Simulation summary

Calculations on Pt2NiSn in P4/mmm with r²SCAN yield an incompressibility of 206 GPa. Calculations on Fr3Ni2O4 in P21/m with r2SCAN+U yield an atomic volume of 20.9 A^3/atom. Calculations on MgSi23 in Pm-3n with r²SCAN yield a Pugh ratio (K/G) of 1.63, a longitudinal elastic wave velocity (vl) of 8.37 km/s, a transverse acoustic velocity of 4.86 km/s, an average sound velocity of 5.40 km/s, a θD of 573 K and a theoretical minimum κL of 1.3 W/m-K. Calculations on MgAg4Zn8 in Pmm2 with r²SCAN yield a Drude plasma energy ħΩ_p of 6.90 eV, an RMS Fermi velocity of 10.6 ×10⁵ m/s, a figure of merit ρ0λ of 11.5 ×10⁻¹⁶ Ω m², a smallest intraband plasma frequency of 5.87 eV, a max. plasma freq. of 7.79 eV and a ρ0λ along the best axis of 9.57 ×10⁻¹⁶ Ω m². With r²SCAN, we obtain for W2RhPt in Pmm2 a g(EF) of 0.47 per eV per atom. Calculations on LiNb2O5 in Cmcm with r²SCAN yield a main component Vzz of the EFG tensor at Li of 0.09 ×10²¹ V/m², a η of the EFG at Li of 0.29, a modulus of the lithium nuclear quadrupole coupling e²Qq/h of 0.089 MHz, a maximum lithium nuclear quadrupole resonance (NQR) frequency of 0.045 MHz, a main component Vzz of the EFG tensor at Nb of 5.07 ×10²¹ V/m² and a η of the EFG at Nb of 0.79. Calculations on YbPdSn in Pnma with r²SCAN yield an E_f of -0.89 eV atom⁻¹. Calculations on K2B4O7 in P-1 with r²SCAN yield an elastic modulus c45 of 4.9 GPa, an elastic modulus c46 of 4.3 GPa and an elastic modulus c56 of 0.3 GPa.